With r2SCAN+rVV10, we obtain for a surface N atom (bonded to 3 Si; 3.6 Å below the adsorbate-free surface's top heavy atom) beside intact adsorbed Sn(NMe2)4 on amorphous Si3N4 with 4.3 NH2 and 4.3 NH per nm² (coverage 0.86 per nm²) (remark: one small patch, and a learned potential made the glass; the surface is metastable, as it has a lower form; partly dissociated, with a bond stretched by over 18%; a bond of the surface opens) a d_min(N–Si) of 1.74 Å and a longest N–Si bond length of 1.81 Å.
With r2SCAN+rVV10, we obtain for an N atom (bonded to 3 Si, and to Mg of the surface) of intact adsorbed trisilylamine on bare MgO(100) (coverage 0.71 per nm²) (remark: at best metastable, as a reacted form is lower) a d_min(N–Si) of 1.76 Å, a longest N–Si bond length of 1.82 Å, a N–Mg bond length to the surface of 2.43 Å and a vertical position with respect to the top non-H surface atom prior to adsorption of 2.4 Å.